Compound & Space group & Case & Functional & Remark & Result \\
\hline
amorphous In-Ga-Zn oxide (In:Ga:Zn = 2:3:1) & - & Ga atom (neighbours O at 1.85, 1.86, 1.86 and 1.86 Å; nearest metal Zn at 2.99 Å; 2.24 Å from the defect) at an O vacancy (charge +2; the missing O was bonded to 1 In, 2 Ga and 1 Zn; nearest metals Ga at 1.9 Å, Ga at 2.2 Å, Zn at 2.3 Å, In at 2.7 Å and Ga at 3.0 Å) & HSE06 ΔSCF on r2SCAN geometries & not checked against measurements; a learned potential made the glass; without the cell's charged background, about 0.2 eV higher per unit of positive charge & Ga 2p binding energy relative to the average for gallium in the defect-free film 0.70 eV \\
InGaZnO$_4$ (amorphous, quench rate = 270 K/ps) & - & Ga atom (neighbours O at 1.82, 1.84, 1.86, 2.02 and 2.24 Å; nearest metal Zn at 2.99 Å; 2.67 Å from the defect) at interstitial H (charge +1; as a hydroxyl; nearest metals Zn at 2.6 Å, Ga at 2.7 Å, In at 2.7 Å, Zn at 2.7 Å and Zn at 2.8 Å) & r2SCAN ΔSCF & not checked against measurements; a learned potential made the glass; without the cell's charged background, about 0.2 eV higher per unit of positive charge & Ga 2p binding energy relative to the average for gallium in the defect-free film 0.30 eV \\
wurtzite gallium nitride & P6$_3$mc & nearest-neighbor F$_{N}$–V$_{Ga}$ pair, charge -1, atom: Ga with 3 N at 1.89 to 1.91 Å and 1 F at 2.06 Å, 2.1 Å from the defect & PBEsol ΔSCF on r2SCAN geometries & such values missed their lab check, which had only other elements & Ga 2p core-level binding energy shift from the defect-free crystal 0.54 eV \\
all-amorphous HfO$_2$-on-InGa$_3$Zn$_2$O$_8$ stack & - & Ga atom (bonded to 4 O at 1.79 to 1.85 Å; 3.1 Å from the defect's centre; 2.1 Å into the amorphous InGa3Zn2O8 from the interface) at C on O's site with added H (charge +3; 0.7 Å into the amorphous InGa3Zn2O8 from the interface) in a stack & PBEsol ΔSCF on HSE06 geometries & atoms' shifts narrowly missed their lab check; one small model of the interface; includes a wider rearrangement of the stack; atoms move off their sites; a lower structure may be missing & ΔE$_B$(Ga 2p) referenced to the average line position inside the a-InGa$_3$Zn$_2$O$_8$ layer without the defect 0.22 eV; initial-state component of the Ga 2p binding-energy shift, referenced to the average peak position inside the pristine a-InGa$_3$Zn$_2$O$_8$ 0.24 eV; screening contribution to the Ga 2p binding-energy shift with respect to the average inside the a-InGa$_3$Zn$_2$O$_8$ without the defect -0.02 eV \\
zinc blende gallium arsenide & - & V$_{As}$, charge -1, atom: Ga with 3 As at 2.49 to 2.70 Å and 1 Ga at 2.78 Å, 2.1 Å from the defect & HSE06 ΔSCF on r2SCAN geometries & such values missed their lab check, which had only other elements; one k-point can split like atoms by about 0.3 eV & Ga 2p core-level binding energy shift from the defect-free crystal -0.43 eV \\
SiO$_2$ on the polar planes of GaN & - & Ga atom (bonded to 3 N at 1.87 to 1.89 Å; 2.3 Å from the defect's centre; 1.0 Å into the GaN from the interface at the Ga face (0001) of GaN) at an O vacancy (charge +2; 1.2 Å into the amorphous SiO2 from the interface at the Ga face (0001) of GaN) in a stack & PBEsol ΔSCF on HSE06 geometries & atoms' shifts narrowly missed their lab check; one small model of the interface; atoms move off their sites & Ga 2p BE shift vs. the same atom without the defect 1.54 eV; initial-state part of the defect-induced Ga 2p BE shift (same atom, with vs. without the defect) 1.90 eV; final-state relaxation contribution to the Ga 2p BE shift vs. the same atom with no defect -0.36 eV \\
amorphous In-Ga-O with In:Ga = 1:2 & - & Ga atom (neighbours O at 1.81, 1.83 and 1.88 Å; H at 1.66 Å; nearest metal Ga at 3.04 Å; 1.66 Å from the defect) at an O vacancy holding one H (charge +1; as H on metal; the missing O was bonded to 2 In and 1 Ga; nearest metals Ga at 1.9 Å, In at 2.2 Å, In at 2.4 Å, Ga at 3.0 Å and Ga at 3.4 Å) & HSE06 ΔSCF on r2SCAN geometries & not checked against measurements; a learned potential made the glass; without the cell's charged background, about 0.2 eV higher per unit of positive charge & Ga 2p binding energy relative to the average for gallium in the defect-free film 0.43 eV \\
amorphous indium gallium zinc oxide with an atomic ratio of In:Ga:Zn = 1:3:6 & - & random atom, defect-free & HSE06 ΔSCF on r2SCAN geometries & not checked against measurements; a learned potential made the glass & mean shift in Ga 2p core-electron binding energy (ΔCEBE) across 8 sites, measured from the gallium average in the defect-free film -0.06 eV; minimum ΔE$_B$(Ga 2p) over 8 sites, referenced to the mean for Ga in the defect-free film -0.37 eV; highest of 8 site-resolved gallium 2p binding-energy shifts, with the gallium mean in the defect-free film taken as zero 0.36 eV; 1σ spread of the Ga 2p core-level binding-energy shift over 8 sites 0.22 eV; mean shift in In 3d core-electron binding energy (ΔCEBE) across 8 sites, measured from the indium average in the defect-free film 0.09 eV; minimum ΔE$_B$(In 3d) over 8 sites, referenced to the mean for In in the defect-free film -0.16 eV \\
amorphous indium gallium zinc oxide with an atomic ratio of In:Ga:Zn = 1:3:2 & - & Ga atom (neighbours O at 1.78, 1.82, 1.86 and 1.88 Å; nearest metal Ga at 3.07 Å; 2.3 Å from the defect) at interstitial H (charge +1; as a hydroxyl; nearest metals Ga at 2.3 Å, Zn at 2.4 Å, Zn at 2.7 Å, Zn at 2.7 Å and Ga at 3.2 Å) & r2SCAN ΔSCF & not checked against measurements; a learned potential made the glass; without the cell's charged background, about 0.2 eV higher per unit of positive charge & Ga 2p binding energy relative to the average for gallium in the defect-free film 0.38 eV \\
amorphous indium gallium zinc oxide with an atomic ratio of In:Ga:Zn = 2:1:1 & - & Ga atom (neighbours O at 1.82, 1.88 and 1.88 Å; H at 1.63 Å; nearest metal Zn at 3.15 Å; 1.63 Å from the defect) at an O vacancy holding one H (charge -1; as H on metal; the missing O was bonded to 2 Ga and 1 Zn; nearest metals Ga at 1.7 Å, Ga at 1.9 Å, Zn at 2.4 Å, Ga at 2.6 Å and Ga at 3.7 Å) & LAK ΔSCF on r2SCAN geometries & not checked against measurements; a learned potential made the glass; the structure isn't a minimum in HSE06; metals trap two of the electrons, and in HSE06 such forms are almost never as stable as charge +1; without the cell's charged background, about 0.2 eV higher per unit of positive charge & Ga 2p binding energy relative to the average for gallium in the defect-free film 0.26 eV \\
monoclinic gallium oxide & - & nearest-neighbor N$_{O}$–Sn$_{Ga}$ pair, charge 0, on the O site with 4 Ga at 1.87 to 2.07 Å and the Ga site with 6 O at 1.94 to 2.07 Å, atom: Ga with 5 O at 1.93 to 2.24 Å and 1 N at 1.96 Å, 2.0 Å from the defect & HSE06 ΔSCF on r2SCAN geometries & such values missed their lab check, which had only other elements & Ga 2p core-level shift relative to the same site in the perfect crystal -0.31 eV; Ga 2p core-level binding energy shift relative to the average over Ga sites in the perfect crystal -0.35 eV \\
CuAu-I ordered InGaAs2 & P-4m2 & vacancy of As next to a vacancy of In, In and Ga in alternate (001) planes (the real alloy is mostly random), charge 0, atom: Ga with 3 As at 2.40 to 2.42 Å, 3.1 Å from the defect & HSE06 ΔSCF on r2SCAN geometries & such values missed their lab check, which had only other elements; one k-point can split like atoms by about 0.3 eV & Ga 2p core-level binding energy shift from the defect-free crystal 0.56 eV \\
amorphous Ga-Zn-O with Ga:Zn = 1:2 & - & Ga atom (with a share of the trapped electrons; neighbours O at 1.81, 1.93 and 1.93 Å; nearest metal Ga at 2.52 Å; 1.5 Å from the defect) at an O vacancy (charge 0; the missing O was bonded to 2 Ga and 1 Zn; nearest metals Ga at 1.5 Å, Ga at 1.6 Å, Zn at 2.0 Å, Zn at 2.7 Å and Zn at 3.6 Å) & HSE06 ΔSCF on r2SCAN geometries & not checked against measurements; a learned potential made the glass & Ga 2p binding energy relative to the average for gallium in the defect-free film -0.11 eV \\
amorphous Ga-Zn-O with Ga:Zn = 2:1 & - & Ga atom (with a share of the trapped electrons; neighbours O at 1.87, 1.87 and 1.98 Å; nearest metal Ga at 2.60 Å; 1.51 Å from the defect) at an O vacancy (charge 0; the missing O was bonded to 2 Ga and 1 Zn; nearest metals Ga at 1.5 Å, Ga at 1.7 Å, Zn at 2.2 Å, Ga at 3.2 Å and Ga at 3.3 Å) & HSE06 ΔSCF on r2SCAN geometries & not checked against measurements; a learned potential made the glass & Ga 2p binding energy relative to the average for gallium in the defect-free film -0.37 eV \\
amorphous In-Ga-Zn oxide (In:Ga:Zn = 4:2:3) & - & Ga atom (neighbours O at 1.83, 1.94, 1.95, 1.98 and 2.01 Å; nearest metal Zn at 3.07 Å), defect-free, quenched sample 5 & LAK ΔSCF on r2SCAN geometries & not checked against measurements; a learned potential made the glass & Ga 2p binding energy relative to the average for gallium in the defect-free film 0.32 eV \\
amorphous Ga-Zn-O with Ga:Zn = 5:1 & - & random atom, defect-free & LAK ΔSCF on r2SCAN geometries & not checked against measurements; a learned potential made the glass & mean shift in Ga 2p core-electron binding energy (ΔCEBE) across 4 sites, measured from the gallium average in the defect-free film -0.06 eV; minimum ΔE$_B$(Ga 2p) over 4 sites, referenced to the mean for Ga in the defect-free film -0.41 eV; highest of 4 site-resolved gallium 2p binding-energy shifts, with the gallium mean in the defect-free film taken as zero 0.21 eV; 1σ spread of the Ga 2p core-level binding-energy shift over 4 sites 0.26 eV; mean shift in O 1s core-electron binding energy (ΔCEBE) across 16 sites, measured from the oxygen average in the defect-free film 0.05 eV; minimum ΔE$_B$(O 1s) over 16 sites, referenced to the mean for O in the defect-free film -0.99 eV \\